First-principles data

r²SCAN+rVV10 with HSE06 band edges predicts that I-42d AgInSe2(110) on Pnma GeSe(100) has a valence offset (film less substrate) of -0.484 eV and a conduction offset (film less substrate) of -0.934 eV. r²SCAN+rVV10 with HSE06 band edges gives Pm-3m SrTiO3(100) on F-43m ZnSe(100), fit 2 a valence offset (film less substrate) of -1.57 eV and a conduction offset (film less substrate) of -0.572 eV. r²SCAN+rVV10 with HSE06 band edges gives tetragonal Sr2ZnN2(001) on cubic MgAl2O4(100) a valence offset (film less substrate) of 3.57 eV and a conduction offset (film less substrate) of -2.08 eV. r²SCAN+rVV10 with HSE06 band edges predicts that tetragonal CuGaS2(101) on orthorhombic Ag2GeS3(100) has a valence offset (film less substrate) of 0.321 eV and a conduction offset (film less substrate) of 0.884 eV. r²SCAN+rVV10 with HSE06 band edges predicts that C2/c MgGeO3(110) on R-3m Sb2Te3(0001) has a valence offset (film less substrate) of -3.29 eV and a conduction offset (film less substrate) of 1.08 eV. r²SCAN+rVV10 with HSE06 band edges predicts that hexagonal MoS2(0001) on InSe(0001) (P63/mmc) has a valence offset (film less substrate) of 0.172 eV and a conduction offset (film less substrate) of 0.497 eV. r²SCAN+rVV10 with HSE06 band edges gives t-HfO2(100) on cubic ZnTe(110) a valence offset (film less substrate) of -3.26 eV and a conduction offset (film less substrate) of 1.01 eV. r²SCAN+rVV10 with HSE06 band edges predicts that hexagonal AlN(10-10) on tetragonal SnO2(100), coincidence cell 2 has a valence offset (film less substrate) of 1.79 eV and a conduction offset (film less substrate) of 4.58 eV. r²SCAN+rVV10 with HSE06 band edges gives tetragonal Pb2ZrTiO6(110) [perovskite (100)] on chalcopyrite MgGeAs2(001) a valence offset (film less substrate) of -1.91 eV. r²SCAN+rVV10 with HSE06 band edges gives cubic HfO2(110) on rhombohedral CaMgC2O6(21-34), coincidence cell 2 a valence offset (film less substrate) of 1.61 eV and a conduction offset (film less substrate) of -0.159 eV. r²SCAN+rVV10 with HSE06 band edges predicts that Pnma GeSe(100) on F-43m ScPtSb(110) has a valence offset (film less substrate) of -0.855 eV and a conduction offset (film less substrate) of -0.301 eV. r²SCAN+rVV10 with HSE06 band edges predicts that Fm-3m Xe(110) on I41/amd ScVO4(100) has a valence offset (film less substrate) of 0.288 eV and a conduction offset (film less substrate) of 3.12 eV. r²SCAN+rVV10 with HSE06 band edges predicts that orthorhombic Sb2Se3(100) on orthorhombic AlInN2(100) [wurtzite (11-20)] has a valence offset (film less substrate) of 1.48 eV and a conduction offset (film less substrate) of 0.309 eV. r²SCAN+rVV10 with HSE06 band edges predicts that trigonal Si3N4(10-10) on rhombohedral NaLuS2(10-14) has a valence offset (film less substrate) of -0.592 eV and a conduction offset (film less substrate) of 2.30 eV. r²SCAN+rVV10 with HSE06 band edges gives rhombohedral InSe(0001) on zircon-type CaCrO4(110), coincidence cell 2 a valence offset (film less substrate) of 2.82 eV and a conduction offset (film less substrate) of 0.384 eV. r²SCAN+rVV10 with HSE06 band edges gives cotunnite-type BaH2(100) on chalcopyrite AgGaTe2(101) a valence offset (film less substrate) of -1.17 eV and a conduction offset (film less substrate) of 1.66 eV. r²SCAN+rVV10 with HSE06 band edges gives monoclinic AlNbO4(001) on cubic BaSnO3(100) a valence offset (film less substrate) of -1.09 eV and a conduction offset (film less substrate) of 1.44 eV. r²SCAN+rVV10 with HSE06 band edges gives Pnma BaI2(100) on P63/mmc WS2(0001) a valence offset (film less substrate) of -1.70 eV and a conduction offset (film less substrate) of 0.696 eV. r²SCAN+rVV10 with HSE06 band edges gives Pmc21 ScAlN2(110) [wurtzite (10-10)] on P3121 AlAsO4(01-12) a valence offset (film less substrate) of 3.56 eV and a conduction offset (film less substrate) of 1.53 eV. r²SCAN+rVV10 with HSE06 band edges predicts that monoclinic HfS3(001) on cubic ScAuSn(110) has a valence offset (film less substrate) of -1.89 eV and a conduction offset (film less substrate) of -0.110 eV. r²SCAN+rVV10 with HSE06 band edges predicts that cubic ZnSe(100) on cubic NaCl(100) has a valence offset (film less substrate) of 3.09 eV and a conduction offset (film less substrate) of -1.26 eV. r²SCAN+rVV10 with HSE06 band edges gives hexagonal BeO(11-20) on cubic ScPtSb(100), coincidence cell 2 a valence offset (film less substrate) of -5.28 eV and a conduction offset (film less substrate) of 3.54 eV. r²SCAN+rVV10 with HSE06 band edges predicts that tetragonal K2PdCl4(201) on tetragonal CuGaTe2(110) has a valence offset (film less substrate) of -2.39 eV and a conduction offset (film less substrate) of -0.543 eV. r²SCAN+rVV10 with HSE06 band edges gives cubic ZnAl2O4(100) on B1 MgO(100) a valence offset (film less substrate) of -1.56 eV and a conduction offset (film less substrate) of -2.21 eV. r²SCAN+rVV10 with HSE06 band edges predicts that cubic RbCl(110) on monoclinic ZrSe3(001) has a valence offset (film less substrate) of -1.41 eV and a conduction offset (film less substrate) of 3.94 eV. r²SCAN+rVV10 with HSE06 band edges gives rhombohedral KYS2(10-14) on cubic SiGe(110) a valence offset (film less substrate) of -1.91 eV and a conduction offset (film less substrate) of 0.333 eV. r²SCAN+rVV10 with HSE06 band edges predicts that cubic ZnSe(110) on tetragonal Si3Ge(110) [diamond structure (100)], coincidence cell 2 has a valence offset (film less substrate) of -0.859 eV and a conduction offset (film less substrate) of 0.658 eV. r²SCAN+rVV10 with HSE06 band edges gives cubic BAs(111)A on rhombohedral Th3N4(0001), coincidence cell 2 a valence offset (film less substrate) of 0.928 eV and a conduction offset (film less substrate) of 0.448 eV. r²SCAN+rVV10 with HSE06 band edges gives monoclinic ZnSiO3(110) on orthorhombic MoO3(100) a valence offset (film less substrate) of 0.938 eV and a conduction offset (film less substrate) of 3.28 eV. r²SCAN+rVV10 with HSE06 band edges gives monoclinic Ba2TiO4(001) on cubic BaO(100) a valence offset (film less substrate) of -1.34 eV and a conduction offset (film less substrate) of 1.20 eV. r²SCAN+rVV10 with HSE06 band edges gives tetragonal TeO2(101) on rhombohedral YOF(0001), coincidence cell 3 a valence offset (film less substrate) of 0.614 eV and a conduction offset (film less substrate) of -1.92 eV. r²SCAN+rVV10 with HSE06 band edges gives Fm-3m NaBr(100) on P-3m1 TiS2(0001) a valence offset (film less substrate) of -0.729 eV and a conduction offset (film less substrate) of 3.99 eV.